DFT results

Calculations on a manganese interstitial in tetragonal zirconium silicate in #141 with r2SCAN yield a d_min(Mn–O), q = +4 of 1.86 angstrom, a d_min(Mn–O), q = +3 of 1.85 angstrom, a d_min(Mn–O), q = +2 of 1.97 angstrom, a d_min(Mn–O), q = +1 of 2.00 angstrom, a d_min(Mn–O), q = 0 of 2.04 angstrom and a d_min(Mn–O), q = -3 of 2.00 angstrom. Calculations on a manganese interstitial in orthorhombic PZO with r2SCAN yield a d_min(Mn–O), q = +4 of 1.86 angstrom, a d_min(Mn–O), q = +3 of 1.88 angstrom, a d_min(Mn–O), q = +2 of 1.89 angstrom, a d_min(Mn–O), q = +1 of 1.97 angstrom, a d_min(Mn–O), q = 0 of 2.00 angstrom and a d_min(Mn–O), q = -1 of 2.09 angstrom.